Computed values

Compound & Space group & Case & Functional & Remark & Result & experimental value \\
\hline
TaMoN$_{2}$ & P-3m1 & (10-10) slab, 9.9 Å film & GGA-PBE & - & electronic DOS in a window of about ±0.2 eV centered on the Fermi energy 0.386 states/eV per atom & - \\
PdNi2 & P-3m1 & (10-10) surface, 9.1 Å film & GGA-PBE & doubtful & electronic DOS in a window of about ±0.2 eV centered on the Fermi energy 1.623 states/eV per atom; largest on-site spin moment 0.838 Bohr magnetons & - \\
ordered ScGa$_{0.5}$Al$_{0.5}$O$_{3}$ & R3 & tin-on-gallium substitution, 1 in 4 & r²SCAN & - & lattice constant a 5.155 Å; unit-cell edge length c 13.77 Å; average bond length at the dopant site (6 nearest neighbors) 2.190 Å; change in cell volume per atom 2.312 % & - \\
MoSi2-type Ti$_{2}$Zn & I4/mmm & (001) slab, 21.4 Å film & GGA-PBEsol & - & mean nearest-neighbour distance 2.719 Å; distance between the top and bottom atomic planes of the slab 19.45 Å; shortest interatomic contact 2.675 Å & - \\
VAlBi & P3$_{1}$12 & (0001) slab, 7.2 Å film & GGA-PBE & - & mean nearest-neighbour distance 2.724 Å; distance between the top and bottom atomic planes of the slab 5.760 Å; shortest interatomic contact 2.646 Å & - \\
ordered Cs$_{0.25}$Rb$_{0.75}$Br$_{0.5}$I$_{0.5}$ & I4mm & - & GGA-PBEsol & - & electron band mass 0.29 m_e & - \\
Ta₂WCN₂ & Amm2 & - & GGA-PBEsol & - & electronic DOS in a window of about ±0.2 eV centered on the Fermi energy 0.144 states/eV per atom & - \\
NbMoAs$_{2}$ & Imm2 & (100) slab, 6.7 Å film & GGA-PBE & - & electronic DOS in a window of about ±0.2 eV centered on the Fermi energy 0.877 states/eV per atom & - \\
ScSb$_{3}$Se$_{2}$Te$_{4}$ & Cm & - & PBE+D3(BJ) & - & lattice constant a 7.163 Å; cell length b 4.136 Å; unit-cell edge length c 19.81 Å & - \\
HfZrBr7Cl & P1 & - & PBE+D3(BJ) & - & density 4.521 g/cc; mean nearest-neighbour distance 2.527 Å; lattice constant a 6.451 Å; cell length b 6.619 Å; unit-cell edge length c 7.811 Å; mean nearest-neighbour (NN) separation for chlorine 2.480 Å & - \\
TaMoSe$_{2}$Te$_{2}$ & P3m1 & bromine-on-tellurium substitution (next to 3 Ta), 1 in 8 & rev-vdW-DF2 & - & electronic DOS in a window of about ±0.4 eV centered on the Fermi energy 0.295 states/eV per atom & - \\
Ge$_{2}$BiSbTe$_{5}$ & R3m & - & HSE & - & calculated widest gap in the density of states around E$_{F}$ 0.409 eV; calculated HOMO-LUMO gap 0.409 eV & - \\
YNbPd & - & (110) film, about 9 Å thick, with Au for the outermost Pd & GGA-PBE & - & electronic DOS in a window of about ±0.2 eV centered on the Fermi energy 1.262 states/eV per atom & - \\
zinc-blende GaP & - & (110) slab, 11.5 Å film & HSE06@PBE & - & calculated band-gap energy 1.8 eV & bulk GaP (zincblende, F-43m): band gap = 2.25 eV (indirect) \\
IrRh2Al3 & C2/m & (001) surface, 19.0 Å film & GGA-PBE & - & electronic DOS in a window of about ±0.2 eV centered on the Fermi energy 0.260 states/eV per atom & - \\
ZrSiC$_{2}$ & P3m1 & (11-20) slab, 5.0 Å film & PET-OMAD-S (machine-learned potential) & - & surface energy 1.7 J m⁻² & - \\
W$_{2}$MoS$_{6}$ & - & neutral antisite molybdenum on the sulfur sublattice (next to 2 Mo and 1 W) in a sheet, 27-atom cell & r²SCAN & doubtful & electron affinity 5.0 eV & - \\
cubic BaCl$_{2}$ & - & (110) slab, 12.9 Å film & r²SCAN & doubtful: it includes the strain energy of another functional's geometry & surface energy 0.3 J m⁻² & - \\
TiCrSb$_{2}$ & P-3m1 & (10-10) slab, 14.0 Å film & PW91 & - & vacuum work function 4.6 eV & - \\
Ga$_{3}$AsN$_{2}$ & Cmc2$_{1}$ & neutral gallium vacancy (3-fold site), 36-atom cell & GGA-PBEsol & - & total spin moment m$_{s}$ of the cell 1 Bohr magnetons; largest on-site spin moment 0.256 Bohr magnetons & - \\
TiMo$_{2}$Si$_{6}$ & C222 & (001) slab, 12.9 Å film & GGA-PBE & - & electronic DOS in a window of about ±0.2 eV centered on the Fermi energy 0.450 states/eV per atom & - \\
Ag$_{3}$Sn & - & (100) film, about 7 Å thick, with Pd for the outermost Ag & WC & doubtful & electronic DOS in a window of about ±0.2 eV centered on the Fermi energy 0.369 states/eV per atom & - \\
CdMgO2 & P3m1 & neutral Cd vacancy, 36-atom cell & GGA-PBEsol & - & total spin moment m$_{s}$ of the cell 1.999 Bohr magnetons; largest on-site spin moment 0.295 Bohr magnetons & - \\
In$_{3}$As$_{2}$Sb & P3m1 & neutral arsenic vacancy (site 1 of 2), 24-atom cell, from the pure elements & GGA-PBEsol & doubtful & energy of formation 1.9 eV & - \\
ordered MgS$_{0.5}$Se$_{0.5}$ & Cm & neutral antisite selenium on the sulfur sublattice (site 1 of 3), 36-atom cell, from the pure elements & GGA-PBEsol & - & energy of formation 0.4 eV & - \\
ordered CoGe$_{0.5}$Si$_{0.5}$ & P2$_{1}$ & (001) slab, 4.5 Å film & r²SCAN & - & mean nearest-neighbour distance 2.274 Å; distance between the top and bottom atomic planes of the slab 3.691 Å; shortest interatomic contact 2.203 Å & - \\
AlVC$_{2}$ & P3m1 & - & r2SCAN+rVV10 & - & electronic DOS in a window of about ±0.4 eV centered on the Fermi energy 0.206 states/eV per atom & - \\
CoAs2 & P21/c & (001) surface, 8.0 Å film & rVV10 & doubtful: it includes the strain energy of another functional's geometry & surface energy 1.2 J m⁻² & - \\
PdNiSi$_{2}$ & P2$_{1}$/m & - & r²SCAN & - & cell volume per atom 13 A^3/atom & - \\
LaMn$_{2}$Si$_{2}$ & I4/mmm & antimony-on-silicon substitution, under -1.5% of biaxial strain in the (001) plane, 25% Sb & GGA-PBE & - & electronic DOS in a window of about ±0.4 eV centered on the Fermi energy 0.589 states/eV per atom; spin polarization near the Fermi level -8.22 %; total spin moment m$_{s}$ of the cell 7.572 Bohr magnetons; largest on-site spin moment 1.982 Bohr magnetons & - \\
tetragonal WO3 & P4/ncc & (100) surface, 13.2 Å film & GGA-PBEsol & - & mean nearest-neighbour distance 1.807 Å; distance between the top and bottom atomic planes of the slab 13.27 Å; shortest interatomic contact 1.715 Å & - \\
WMo$_{2}$Si$_{6}$ & C222 & (001) slab, 13.2 Å film & GGA-PBE & - & mean nearest-neighbour distance 2.522 Å; distance between the top and bottom atomic planes of the slab 11.12 Å; shortest interatomic contact 2.443 Å & - \\